{"compound": "two-atom system of uncharged He and Ga in free space", "system": "lowest electronic state found, interaction energy divided by the bare nuclear Coulomb repulsion", "method": "scalar-relativistic r2SCAN", "remark": "not checked against measurements", "screening function (1.3 Å apart)": 0.00566, "screening function (1.4 Å apart)": 0.00428, "screening function (1.5 Å apart)": 0.00328, "screening function (1.6 Å apart)": 0.00253, "screening function (1.8 Å apart)": 0.00153, "screening function (2 Å apart)": 0.000925}
{"compound": "an isolated pair of neutral Fe and Cd atoms", "system": "lowest electronic state found, the interaction energy over the bare nuclei's repulsion", "method": "scalar-relativistic r2SCAN", "remark": "not checked against measurements", "screening function (0.7 Å apart)": 0.0228, "screening function (0.8 Å apart)": 0.0155, "screening function (0.9 Å apart)": 0.0110, "screening function (1 Å apart)": 0.00791, "screening function (1.1 Å apart)": 0.00569, "screening function (1.2 Å apart)": 0.00411}
{"compound": "two-atom system of uncharged Rb and Cs in free space", "system": "lowest electronic state found, interaction energy divided by the bare nuclear Coulomb repulsion", "method": "scalar-relativistic r2SCAN", "remark": "not checked against measurements", "screening function (1.4 Å apart)": 0.00340, "screening function (1.5 Å apart)": 0.00268, "screening function (1.6 Å apart)": 0.00211, "screening function (1.8 Å apart)": 0.00129, "screening function (2 Å apart)": 0.000787, "screening function (2.2 Å apart)": 0.000479}
{"compound": "homonuclear pair of neutral mercury atoms in isolation", "system": "lowest electronic state found, interaction energy divided by the bare nuclear Coulomb repulsion", "method": "scalar-relativistic r2SCAN", "remark": "not checked against measurements", "screening function (0.45 Å apart)": 0.0406, "screening function (0.5 Å apart)": 0.0314, "screening function (0.6 Å apart)": 0.0198, "screening function (0.7 Å apart)": 0.0131, "screening function (0.8 Å apart)": 0.00886, "screening function (0.9 Å apart)": 0.00611}
{"compound": "an isolated pair of neutral As and Sr atoms", "system": "lowest electronic state found, the interaction energy over the bare nuclei's repulsion", "method": "scalar-relativistic r2SCAN", "remark": "not checked against measurements", "screening function (0.3 Å apart)": 0.134, "screening function (0.35 Å apart)": 0.105, "screening function (0.4 Å apart)": 0.0837, "screening function (0.45 Å apart)": 0.0672, "screening function (0.5 Å apart)": 0.0552, "screening function (0.6 Å apart)": 0.0367}
{"compound": "two-atom system of uncharged B and Al in free space", "system": "lowest electronic state found, interaction energy divided by the bare nuclear Coulomb repulsion", "method": "scalar-relativistic r2SCAN", "remark": "not checked against measurements", "screening function (1.3 Å apart)": 0.00941, "screening function (1.4 Å apart)": 0.00508, "screening function (1.5 Å apart)": 0.00170, "screening function (1.6 Å apart)": -0.000829, "screening function (1.8 Å apart)": -0.00388}
{"compound": "two-atom system of uncharged Y and Tl in free space", "system": "lowest electronic state found, interaction energy divided by the bare nuclear Coulomb repulsion", "method": "scalar-relativistic r2SCAN", "remark": "not checked against measurements; lacks spin-orbit coupling, which matters here", "screening function (1.1 Å apart)": 0.00436, "screening function (1.2 Å apart)": 0.00316, "screening function (1.3 Å apart)": 0.00231, "screening function (1.4 Å apart)": 0.00170, "screening function (1.5 Å apart)": 0.00126, "screening function (1.6 Å apart)": 0.000925}
{"compound": "two-atom system of uncharged W and Tl in free space", "system": "lowest electronic state found, interaction energy divided by the bare nuclear Coulomb repulsion", "method": "scalar-relativistic r2SCAN", "remark": "not checked against measurements", "screening function (1 Å apart)": 0.00393, "screening function (1.1 Å apart)": 0.00276}
{"compound": "an isolated pair of neutral Tl atoms", "system": "lowest electronic state found, the interaction energy over the bare nuclei's repulsion", "method": "scalar-relativistic r2SCAN", "remark": "not checked against measurements", "screening function (0.45 Å apart)": 0.0403, "screening function (0.5 Å apart)": 0.0313, "screening function (0.6 Å apart)": 0.0200, "screening function (0.7 Å apart)": 0.0134, "screening function (0.8 Å apart)": 0.00908, "screening function (0.9 Å apart)": 0.00628}
{"compound": "an isolated pair of neutral As and Hf atoms", "system": "lowest electronic state found, the interaction energy over the bare nuclei's repulsion", "method": "scalar-relativistic r2SCAN", "remark": "not checked against measurements; lacks spin-orbit coupling, which matters here", "screening function (1 Å apart)": 0.00534, "screening function (1.1 Å apart)": 0.00371, "screening function (1.2 Å apart)": 0.00258, "screening function (1.3 Å apart)": 0.00180, "screening function (1.4 Å apart)": 0.00124, "screening function (1.5 Å apart)": 0.000825}
{"compound": "two-atom system of uncharged B and Sn in free space", "system": "lowest electronic state found, interaction energy divided by the bare nuclear Coulomb repulsion", "method": "scalar-relativistic r2SCAN", "remark": "not checked against measurements", "screening function (1.5 Å apart)": 0.00155, "screening function (1.6 Å apart)": 0.000595, "screening function (1.8 Å apart)": -0.000745, "screening function (2 Å apart)": -0.00152}
{"compound": "an isolated pair of neutral Na and Ge atoms", "system": "lowest electronic state found, the interaction energy over the bare nuclei's repulsion", "method": "scalar-relativistic r2SCAN", "remark": "not checked against measurements", "screening function (0.45 Å apart)": 0.0851, "screening function (0.5 Å apart)": 0.0697, "screening function (0.6 Å apart)": 0.0490, "screening function (0.7 Å apart)": 0.0348, "screening function (0.8 Å apart)": 0.0237, "screening function (0.9 Å apart)": 0.0161}
{"compound": "two-atom system of uncharged Cd and Bi in free space", "system": "lowest electronic state found, interaction energy divided by the bare nuclear Coulomb repulsion", "method": "scalar-relativistic r2SCAN", "remark": "not checked against measurements; lacks spin-orbit coupling, which matters here", "screening function (2 Å apart)": 0.000172, "screening function (2.2 Å apart)": 7.54e-05, "screening function (2.4 Å apart)": 3.14e-05, "screening function (2.6 Å apart)": 3.17e-06, "screening function (2.8 Å apart)": -1.07e-05}
{"compound": "an isolated pair of neutral He and Ag atoms", "system": "lowest electronic state found, the interaction energy over the bare nuclei's repulsion", "method": "scalar-relativistic r2SCAN", "remark": "not checked against measurements", "screening function (0.7 Å apart)": 0.0366, "screening function (0.8 Å apart)": 0.0260, "screening function (0.9 Å apart)": 0.0184, "screening function (1 Å apart)": 0.0130, "screening function (1.1 Å apart)": 0.00908, "screening function (1.2 Å apart)": 0.00636}
{"compound": "two-atom system of uncharged H and Cu in free space", "system": "lowest electronic state found, interaction energy divided by the bare nuclear Coulomb repulsion", "method": "scalar-relativistic r2SCAN", "remark": "not checked against measurements", "screening function (0.6 Å apart)": 0.0431, "screening function (0.7 Å apart)": 0.0267, "screening function (0.8 Å apart)": 0.0152, "screening function (0.9 Å apart)": 0.00685, "screening function (1 Å apart)": 0.000780, "screening function (1.1 Å apart)": -0.00357}
{"compound": "two-atom system of uncharged Ti and Te in free space", "system": "lowest electronic state found, interaction energy divided by the bare nuclear Coulomb repulsion", "method": "scalar-relativistic r2SCAN", "remark": "not checked against measurements; r2SCAN's free Ti atom has a configuration that isn't the lowest in CCSD(T)", "screening function (1.6 Å apart)": 0.00135, "screening function (1.8 Å apart)": 0.000402, "screening function (2 Å apart)": -0.000137, "screening function (2.2 Å apart)": -0.000418}
{"compound": "two-atom system of uncharged H and Ne in free space", "system": "lowest electronic state found, interaction energy divided by the bare nuclear Coulomb repulsion", "method": "scalar-relativistic r2SCAN", "remark": "not checked against measurements", "screening function (2 Å apart)": 0.00164, "screening function (2.2 Å apart)": 0.000777, "screening function (2.4 Å apart)": 0.000307}
{"compound": "two-atom system of uncharged N and Cr in free space", "system": "lowest electronic state found, interaction energy divided by the bare nuclear Coulomb repulsion", "method": "scalar-relativistic r2SCAN", "remark": "not checked against measurements", "screening function (0.8 Å apart)": 0.0191, "screening function (0.9 Å apart)": 0.0113, "screening function (1 Å apart)": 0.00634, "screening function (1.1 Å apart)": 0.00298, "screening function (1.2 Å apart)": 0.000665, "screening function (1.3 Å apart)": -0.000856}
{"compound": "two-atom system of uncharged Br and Hg in free space", "system": "lowest electronic state found, interaction energy divided by the bare nuclear Coulomb repulsion", "method": "scalar-relativistic r2SCAN", "remark": "not checked against measurements", "screening function (1.4 Å apart)": 0.00140, "screening function (1.5 Å apart)": 0.000967, "screening function (1.6 Å apart)": 0.000655, "screening function (1.8 Å apart)": 0.000268, "screening function (2 Å apart)": 7.21e-05, "screening function (2.2 Å apart)": -2.05e-05}
{"compound": "two-atom system of uncharged Kr and Hg in free space", "system": "lowest electronic state found, interaction energy divided by the bare nuclear Coulomb repulsion", "method": "scalar-relativistic r2SCAN", "remark": "not checked against measurements", "screening function (2.4 Å apart)": 9.9e-05, "screening function (2.6 Å apart)": 5.68e-05, "screening function (2.8 Å apart)": 3.14e-05, "screening function (3 Å apart)": 1.64e-05, "screening function (3.25 Å apart)": 6.13e-06, "screening function (3.5 Å apart)": 1.31e-06}
{"compound": "an isolated pair of neutral Ni and Br atoms", "system": "lowest electronic state found, the interaction energy over the bare nuclei's repulsion", "method": "scalar-relativistic r2SCAN", "remark": "not checked against measurements", "screening function (2 Å apart)": -0.000458}
{"compound": "two-atom system of uncharged Cl and Mn in free space", "system": "lowest electronic state found, interaction energy divided by the bare nuclear Coulomb repulsion", "method": "scalar-relativistic r2SCAN", "remark": "not checked against measurements", "screening function (0.5 Å apart)": 0.0695, "screening function (0.6 Å apart)": 0.0487, "screening function (0.7 Å apart)": 0.0334, "screening function (0.8 Å apart)": 0.0219, "screening function (0.9 Å apart)": 0.0148, "screening function (1 Å apart)": 0.0105}
{"compound": "two-atom system of uncharged N and Al in free space", "system": "lowest electronic state found, interaction energy divided by the bare nuclear Coulomb repulsion", "method": "scalar-relativistic r2SCAN", "remark": "not checked against measurements", "screening function (0.07 Å apart)": 0.629, "screening function (0.1 Å apart)": 0.533, "screening function (0.125 Å apart)": 0.468, "screening function (0.15 Å apart)": 0.415, "screening function (0.2 Å apart)": 0.335, "screening function (0.25 Å apart)": 0.275}
{"compound": "two-atom system of uncharged Br and Nb in free space", "system": "lowest electronic state found, interaction energy divided by the bare nuclear Coulomb repulsion", "method": "scalar-relativistic r2SCAN", "remark": "not checked against measurements", "screening function (0.3 Å apart)": 0.131, "screening function (0.35 Å apart)": 0.102, "screening function (0.4 Å apart)": 0.0814, "screening function (0.45 Å apart)": 0.0666, "screening function (0.5 Å apart)": 0.0538, "screening function (0.6 Å apart)": 0.0344}